Simulation summary

When NaLiZnO2 [No. 156] ([0001] axis strained uniaxially by -1.2%) is calculated with DFT-PBEsol, the calculated smallest direct gap is 1.649 eV.

We ran DD-r2SCANH on NaHg2GaS4 [No. 121] (biaxially strained by +2.25% in the (001) plane) and found that its calculated smallest direct gap is 1.707 eV.

We ran SCAN0 on Pb3MgS4 [No. 123] and found that its calculated smallest direct gap is 1.697 eV.

We ran DFT (r2SCAN) on Ge2Si7C [Imm2] (remark: doubtful: the gap is so narrow that the bands may be crossed or inverted) and found that its calculated smallest direct gap is 0.120 eV.